Formula & Symmetry & Method & Result \\
\hline
MgCe3Rb3Se8 & No. 166 & r2SCAN+rVV10 & magnitude of C_Q(Mg) 0.490 MHz; highest nuclear quadrupole resonance frequency of magnesium 0.147 MHz \\
NpPdNa2O6 & No. 148 & r2SCAN & magnitude of C_Q(O) 6.93 MHz; highest nuclear quadrupole resonance frequency of oxygen 2.08 MHz \\
ordered Sr1.5Ca0.5Sb & No. 71 & r2SCAN+rVV10 & magnitude of C_Q(Sb) 46.4 MHz; highest nuclear quadrupole resonance frequency of antimony 13.3 MHz \\
CrCuKF6 & No. 62 & r2SCAN+U & magnitude of C_Q(Cu) 138 MHz; highest nuclear quadrupole resonance frequency of copper 70.2 MHz; V_zz(Cr) 3.61 ×10²¹ V/m²; electric field gradient asymmetry η at the chromium nucleus 0.17; magnitude of C_Q(Cr) 13.1 MHz; highest nuclear quadrupole resonance frequency of chromium 6.57 MHz \\
Zn2CuBa2P3 & No. 194 & r2SCAN & magnitude of C_Q(Cu) 69.7 MHz; highest nuclear quadrupole resonance frequency of copper 34.9 MHz; V_zz(Zn) 0.50 ×10²¹ V/m²; electric field gradient asymmetry η at the zinc nucleus 0.00; magnitude of C_Q(Zn) 1.46 MHz; highest nuclear quadrupole resonance frequency of zinc 0.439 MHz \\
TiK2P2 & No. 72 & r2SCAN+rVV10 & magnitude of C_Q(Ti) 30.7 MHz; highest nuclear quadrupole resonance frequency of titanium 6.57 MHz; V_zz(P) 4.00 ×10²¹ V/m²; electric field gradient asymmetry η at the phosphorus nucleus 0.26 \\
BiSr4O6 & No. 167 & r2SCAN & magnitude of C_Q(O) 3.44 MHz; highest nuclear quadrupole resonance frequency of oxygen 1.02 MHz \\
ZrCuLiSeS2 & No. 63 & r2SCAN & magnitude of C_Q(Cu) 5.65 MHz; highest nuclear quadrupole resonance frequency of copper 2.92 MHz; V_zz(Zr) 5.97 ×10²¹ V/m²; electric field gradient asymmetry η at the zirconium nucleus 0.08; magnitude of C_Q(Zr) 25.4 MHz; highest nuclear quadrupole resonance frequency of zirconium 7.61 MHz \\
K3La3USe8 & R-3m & r2SCAN+rVV10 & magnitude of C_Q(La) 28.0 MHz; highest nuclear quadrupole resonance frequency of lanthanum 5.96 MHz \\
Cs2Cu3CrF12 & R-3m & r2SCAN+U & magnitude of C_Q(Cu) 116 MHz; highest nuclear quadrupole resonance frequency of copper 58.1 MHz; V_zz(Cr) 10.6 ×10²¹ V/m²; electric field gradient asymmetry η at the chromium nucleus 0.33; magnitude of C_Q(Cr) 38.3 MHz; highest nuclear quadrupole resonance frequency of chromium 19.5 MHz \\
Al2Pd8Mn & No. 12 & r2SCAN & magnitude of C_Q(Al) 3.68 MHz; highest nuclear quadrupole resonance frequency of aluminum 1.06 MHz \\
AcGeMoO6 & No. 149 & r2SCAN+U & magnitude of C_Q(O) 2.30 MHz; highest nuclear quadrupole resonance frequency of oxygen 0.621 MHz \\